Compound & Space group & Case & Theory & Computed band gap [eV] \\
\hline
Ta-Co compound TaCo$_3$ & Pm-3m & in the unit cell of TaIr$_3$ & r2SCAN meta-GGA & 0.00 \\